Mo(CH2CHCH2)2* on Mo(110) by rev-vdW-DF2 => adsorbate net charge from Bader charge analysis -1.95 e, ΔΦ_ads at an area of 1.12 nm² per adsorbate -1.03 eV, maximum harmonic vibrational wavenumber of the adsorbate 2898 1/cm
AsH3 adsorbed on an α-cristobalite SiO2(101) slab carrying 4.9 Si-CH3 per nm², not dissociated, surface concentration 0.61E14 cm-2 by r2SCAN+rVV10 => Q_Bader(adsorbate), net 0.01 e, adsorption-induced vacuum level shift 0.07 eV